Task: estimate the DFT (r2SCAN) result for Pd₁₂ZnBi₃ (space group P4/mmm).
Answer: interband ε2 (0.5 eV) 43, interband ε2 (0.75 eV) 48, interband ε2 (1 eV) 47, interband ε2 (1.25 eV) 44, interband ε2 (1.5 eV) 42 and interband ε2 (2 eV) 39

Q: What does r²SCAN+rVV10 give for C₁₁H₉N₅O₆ (space group P-1)?
A: The electrons per atom (filled shells, C 2p) is 2.5, the band centre from the valence band top (filled shells, C 2p) is -5.21 eV, the electrons per atom (filled shells, H 1s) is 0.6, the band centre from the valence band top (filled shells, H 1s) is -6.43 eV, the electrons per atom (filled shells, O 2p) is 4.5 and the band centre from the valence band top (filled shells, O 2p) is -3.37 eV.

Q: What does r²SCAN+SOC give for CH₄O₂N₂ (space group P2₁2₁2₁)?
A: The valence spin splitting is 0.00 meV and the conduction spin splitting is 0.00 meV.

Q: What does DFT (r2SCAN) give for CaCoRuC₂ (space group I-4m2)?
A: The volume is 12.8 Å³ per atom.